Calculated properties

| crystal | space group | case | theory | remark | result |
|---|---|---|---|---|---|
| clean (-111) face of HfO<sub>2</sub> in the monoclinic phase | - | Si atom (in F3Si; bonded to 3 F, and to O of the surface) of reacted SiF4 (split into F3Si (on Hf and O) and F (on Hf)), coverage 0.76 per nm² | r2SCAN+rVV10 | other products may be lower | shortest Si–F bond 1.56 angstrom; largest bond length d(Si–F) 1.61 angstrom; Si–O bond length to the surface 1.60 angstrom; perpendicular height above the outermost heavy atom of the adsorbate-free substrate 1.4 angstrom |
| Si-N bond-breaking reaction in wet etching of silicon nitride by aqueous F⁻ (cluster model Si(NH<sub>2</sub>)F<sub>2</sub>-NHSiH<sub>3</sub>) | - | 3 further explicit waters, etchant at 1 mol/L, associative path | DLPNO-CCSD(T)/CBS//B3LYP-D4 plus ωB97M-V/SMD solvation | this method missed its lab check; ωB97M-V's Si-N barriers are far below those from measured etch rates | Gibbs energy of activation at 25 °C taken as the largest increase from the reactants or any preceding minimum on or off the reaction path 68.0 kJ/mol; per-bond log10 TST rate (rate in s⁻¹) for 1 M etchant at T = 25 °C 0.9 |
| wurtzite-phase Al<sub>0.67</sub>Sc<sub>0.33</sub>N (0001) layer between two grounded N-terminated TiN (111) contacts | - | 8 cation planes thick, ordered alloy with zigzag chains of the rarer cation, rock-salt TiN strained to fit the film, abrupt single-domain model | r2SCAN+rVV10 | this method missed its lab check; the electrode is strained by up to 5.6%; includes any change in the interface's bonding | change in electron Schottky barrier height on polarization reversal (P away from minus toward the electrode) -0.02 eV; switching-induced shift of the electron injection barrier, extrapolated to a thick film (P away from minus toward the electrode) -0.02 eV; effective screening length λ<sub>eff</sub> -0.001 angstrom |
| short-circuited TiN(111)/Hf<sub>0.5</sub>Zr<sub>0.5</sub>O<sub>2</sub>(001)/TiN(111) capacitor with a polar Pca2_1 film and Ti-terminated electrodes | - | 8 cation planes thick, ordered alloy, rock-salt TiN strained to fit the film, abrupt single-domain model, polarization counted from cubic fluorite, with 1/6 O removed for each outermost cation at its top interface, polarized toward the top interface | RPBE on r2SCAN+rVV10 geometries | not checked against measurements; a band edge is near the Fermi level in r2SCAN+rVV10, so carriers may spill into the film | E<sub>⊥</sub> in the film (normal to the film plane, negative if opposing P) -2.8 MV/cm |
| gas-phase reaction AsH2(vinyl) → AsH3 + C2H2 | - | - | PBE0-D3(BJ) | not checked against measurements | ΔH‡ (298 K), one step 352.1 kJ/mol; ΔS‡ (298 K, 1 bar), one step -2 J/(mol K) |
| the gas-phase dissociative electron attachment e⁻ + MoO2F → MoO2⁻ + F | - | - | r2SCAN-D4//ωB97X-D3(BJ) | not checked against measurements | reaction threshold energy from thermochemistry at 0 K 3.97 eV |
| the Al vacancy on Li-terminated L12 Al3Li(100) | - | top atoms shifted to the lowest form found in the cut's own cell | RPBE | not checked against measurements; this form of the face wouldn't be stable in equilibrium | effective formation energy (stoichiometric bulk reference, 300 °C) -0.05 eV |
| tantalum nitride | P-6m2 | Mo diffusing by the vacancy mechanism, on Ta's site, paired with a vacancy of Ta, rich limits set by the pure elements or spontaneous vacancies, ignoring other compounds | optB86b-vdW on r2SCAN geometries | the same calculation in r2SCAN missed its lab check; diffusion in real samples may be far faster | activation energy for diffusion including vacancy formation in the tantalum-rich limit 7.09 eV; activation energy for diffusion including vacancy formation in the nitrogen-rich limit 4.42 eV |
| amorphous InGaZnO<sub>4</sub> surface bearing 6.9 OH groups per nm² | - | reaction O-SiH2(NEt2)* + H2O → O-SiH2(OH)* + HNEt2 (co-reactant's ligand exchange; following O-H* + SiH2(NEt2)2 → O-SiH2(NEt2)* + HNEt2; the grafted Si is bonded to one O of the surface), 1.16 nm² cell | transition-state theory on rev-vdW-DF2//r2SCAN+rVV10 | r2SCAN+rVV10 missed its lab check on barriers; a lower path may exist; one patch of a glass that a learned potential made | lg(k/s⁻¹), adsorbed state → TS, at 300 °C 5.4; lg(k/s⁻¹), adsorbed state → TS, at 400 °C 6.3 |
| the reaction Rh(acac)* → Rh(CH3C(O)CHC(CH2)O)* + H* on Rh(111) | - | acac: acetylacetonate | r2SCAN+rVV10//rev-vdW-DF2 | this method puts whole depositions too far uphill; the slab's lower magnetic state isn't used | ΔE<sub>r</sub> (each adsorbed species calculated separately) -0.70 eV |
| interstitial H at the coincidence interface of B20 CoSi(001) with Ta-terminated WC-type TaN(0001) | - | one solute atom per 1.54 nm², matched at 8:21 surface cells, rotated by 0°, TaN strained by -0.5% and -1.5% | r²SCAN | this method missed its lab check; an idealized interface, with no sites tried inside the TaN; the host has moments that may be an artifact; the interface was relaxed in a higher electronic state; the conductor would break within itself first | ΔW<sub>sep</sub> per solute atom (Rice-Wang), solute on the CoSi fracture surface, negative for embrittlement -0.34 eV; change in Griffith work of interfacial separation due to the solute, per unit area, solute on the CoSi free surface after cleavage -0.04 J/m² |
| Si(110) surface with all other sites capped by H | - | cell's unreacted Si-H bonds (8, held in place) around the step SiH3* → SiH* + H2(g) (at two bonded surface atoms (Ge-SiH3 and Ge-H)), 1.3 nm² cell | PBEsol Born charges | not checked against measurements; the product may have lower forms; rough, from few k-points | total stretching-mode intensity I<sub>IR</sub> after the reaction step (surface-normal field) 41 km/mol |
| capacitor stack at 0 V (film: wurtzite GaN (0001), both electrodes: Zr (0001)) | - | 8 cation planes thick, hcp Zr strained to fit the film, single domain, planes counted from the interface that the polarization points away from | r2SCAN+rVV10 | not checked against measurements; an electrode reconstructed; an interface reacted | Fermi-level density of states of cation layer 1 0.12 per eV per cation; Fermi-level density of states of cation layer 2 0.010 per eV per cation; Fermi-level density of states of cation layer 3 0.0012 per eV per cation; Fermi-level density of states of cation layer 4 0.00054 per eV per cation; Fermi-level density of states of cation layer 5 0.0014 per eV per cation; Fermi-level density of states of cation layer 6 0.0089 per eV per cation |
| the gas-phase dissociation Ti(OEt)2⁻ → Ti(OEt)⁻ + OEt | - | - | ωB97M-V//ωB97X-D3(BJ) | not checked against measurements; a structure keeps a stray imaginary mode | fragmentation energy at 0 K 4.67 eV |
| 4H-silicon carbide | - | B incorporated on the Si sublattice complexed with interstitial C, 4H polytype, charge -1, on the Si site with 4 C at 1.88 to 1.89 Å | r²SCAN | such values missed their lab check | C 1s binding energy shift relative to defect-free bulk in the initial-state approximation (single atom 0.7 Å from the defect centre) -0.30 eV; initial-state C 1s ΔBE referenced to the defect-free host (1 atom, distance to defect center 1.9 Å, algebraic minimum over 2 nonequivalent sites at that distance) -0.77 eV; initial-state C 1s core-level binding energy shift relative to the pristine crystal, averaged over 2 atoms at 1.9 Å from the defect center (higher value of 2 inequivalent site types at that distance) 0.02 eV; C 1s binding energy shift relative to defect-free bulk in the initial-state approximation (single atom 2.1 Å from the defect centre) -0.23 eV; Si 2p binding energy shift relative to defect-free bulk in the initial-state approximation (single atom 2.6 Å from the defect centre) -0.35 eV; initial-state Si 2p core-level binding-energy shift relative to the perfect crystal, averaged over 2 atoms 2.9 Å from the defect center -0.56 eV |
| gaseous CoMe2 | - | name: dimethylcobalt | ωB97M-V without VV10//ωB97X-D3(BJ) | - | permanent electric dipole moment 1.18 D |